Simulation summary

ClO₂Rb (space group Cmcm, no. 63), (001) in-plane biaxial strain of +0.5%
functional: PBEsol
remark: without LO-TO splitting
highest phonon wavenumber at q = 0 (without LO–TO splitting): 823 1/cm

intermetallic Hf₃Au₂ (space group I4/mmm, no. 139)
functional: PBEsol
bulk modulus K: 138 GPa